Calculated properties

tetragonal TiAl (P4/mmm, tetragonal), interstitial Ar diffusion, at the highest saddle for diffusion within the (001) plane, Ar next to 3 Al and 3 Ti, host Al displaced off the lattice sites
functional: DFT (r2SCAN)
remark: run without spin, though r2SCAN would give the crystal moments
Bader charge on Ar: -0.64 e
volume of the Ar atom's Bader basin: 16.1 Å3

a-CaMgSi2O6, one Ar atom, at one cell's bottleneck, in a ring of 2 Mg, 4 Si and 6 O atoms, centred 1.27 Å from the nearest atom of the undisturbed glass, closest contact Ar to O 2.69 Å, at the transition state
functional: r2SCAN+rVV10
remark: a learned potential made the glass; bonds of the glass change; the top is approximate, as no saddle converged
Ar Bader charge: -0.02 e
displacement of the most displaced atom of the amorphous host: 1.64 Å
glass strain energy: 1.71 eV

cubic RhAl (Pm-3m, cubic), Ar at an interstitial site (Ar_i), most stable site, Ar next to 2 Al and 4 Rh
functional: DFT (r2SCAN)
Bader charge on Ar: -0.46 e
volume of the Ar atom's Bader basin: 13.2 Å3

a-ZrSiO4, one Ar atom, at one cell's lowest site, centred 1.95 Å from the nearest atom of the undisturbed glass, closest contact Ar to O 2.77 Å, at rest
functional: r2SCAN+rVV10
remark: a learned potential made the glass; bonds of the glass change
Ar Bader charge: -0.01 e
displacement of the most displaced atom of the amorphous host: 1.65 Å
glass strain energy: 0.34 eV
strain energy remaining after removal of the gas: 0.24 eV

tetragonal Ti2N (P4_2/mnm, tetragonal), argon trapped by the titanium vacancy, Ar next to 4 N and 5 Ti
functional: DFT (r2SCAN)
Bader charge on Ar: -0.26 e
volume of the Ar atom's Bader basin: 15.7 Å3

a-GeO2, one Ar atom, at one cell's lowest site, centred 3.38 Å from the nearest atom of the undisturbed glass, closest contact Ar to O 3.39 Å, at rest
functional: r2SCAN+rVV10
remark: a learned potential made the glass
Ar Bader charge: 0.00 e
displacement of the most displaced atom of the amorphous host: 0.03 Å
glass strain energy: 0.00 eV

cubic Co (Fm-3m, cubic), interstitial Ar diffusion, ferromagnetic, at the highest saddle for diffusion in three dimensions, Ar next to 6 Co, host Co displaced off the lattice sites
functional: RPBE
Bader charge on Ar: -0.29 e
volume of the Ar atom's Bader basin: 12.7 Å3
local magnetic moment on Ar: 0.06 μB
total magnetic moment difference M_defect − M_perfect: -1.4 μB

AuAl2 (Fm-3m), interstitial Ar, most stable site, Ar next to 8 Al and 6 Au
functional: DFT (r2SCAN)
Bader charge on Ar: -0.31 e
volume of the Ar atom's Bader basin: 15.3 Å3

hexagonal Ti2AlC (P6_3/mmc, hexagonal), argon trapped by the titanium vacancy, Ar next to 5 Ti and 7 Al, one Al atom moved from its own site to a site of Ti
functional: DFT (r2SCAN)
Bader charge on Ar: -0.26 e
volume of the Ar atom's Bader basin: 19.3 Å3